At the r²SCAN+rVV10 level, C14H15Cl2N3Zn (space group P-1) shows a valence-band separation Ev1 − Ev2 of 0.04 eV. According to DFT-r2SCAN, M'-TaLuO4 (space group P2/c) has a valence-band separation Ev1 − Ev2 of 0.00 eV. According to r²SCAN+rVV10, C13H22O3 (space group P21) has a valence-band separation Ev1 − Ev2 of 0.00 eV. According to DFT-r2SCAN, Li2B2S5 (space group Cmcm) has a valence-band separation Ev1 − Ev2 of 0.38 eV. According to DFT-r2SCAN, orthorhombic BaGe2 has a valence-band separation Ev1 − Ev2 of 0.01 eV. At the DFT-r2SCAN level, PdAg2SrF6 (space group P21/c) shows a valence-band separation Ev1 − Ev2 of 0.00 eV. At the DFT-r2SCAN level, AgFrGeO3 (space group C2/m) shows a valence-band separation Ev1 − Ev2 of 0.66 eV. According to r²SCAN+rVV10, TmPm3Li4Te8 (space group R-3m) has a valence-band separation Ev1 − Ev2 of 0.02 eV. According to DFT-r2SCAN, NpAlMgO6 (space group P-31c) has a valence-band separation Ev1 − Ev2 of 0.36 eV. At the DFT-r2SCAN level, TlBi4F13 (space group I-4) shows a valence-band separation Ev1 − Ev2 of 0.79 eV. According to r²SCAN+rVV10, C6H12PN3S (space group R3m) has a valence-band separation Ev1 − Ev2 of 0.00 eV. According to r²SCAN+rVV10, PoCl (space group C2/m) has a valence-band separation Ev1 − Ev2 of 0.49 eV. According to r²SCAN+rVV10, C10H16F6N10O2Si (space group P-1) has a valence-band separation Ev1 − Ev2 of 0.00 eV. According to r²SCAN+rVV10, C2H3N5O2 (space group P21/c) has a valence-band separation Ev1 − Ev2 of 0.00 eV. According to r²SCAN+rVV10, C4H8F4MoN2O4Zn (space group P3121) has a valence-band separation Ev1 − Ev2 of 0.00 eV. At the r²SCAN+rVV10 level, TiRb3Br7 (space group Cm) shows a valence-band separation Ev1 − Ev2 of 0.00 eV. According to r²SCAN+rVV10, Cs4HBrCl2 (space group P2/m) has a valence-band separation Ev1 − Ev2 of 2.03 eV. According to r²SCAN+rVV10, Tl3IBr2 (space group P-3m1) has a valence-band separation Ev1 − Ev2 of 0.87 eV. At the DFT-r2SCAN level, LiAsO3 (space group C2/c) shows a valence-band separation Ev1 − Ev2 of 0.01 eV. At the DFT-r2SCAN level, anti-bixbyite Mg3N2 shows a valence-band separation Ev1 − Ev2 of 0.00 eV. According to DFT-r2SCAN, SrAsF5 (space group Pbcm) has a valence-band separation Ev1 − Ev2 of 0.00 eV. According to r²SCAN+rVV10, Hg2TlRbSe4 (space group I222) has a valence-band separation Ev1 − Ev2 of 0.09 eV. At the DFT-r2SCAN level, Al4GeO8 (space group C2/m) shows a valence-band separation Ev1 − Ev2 of 0.34 eV. According to r²SCAN+rVV10, C13H9Cl2N5O2S (space group P-1) has a valence-band separation Ev1 − Ev2 of 0.08 eV.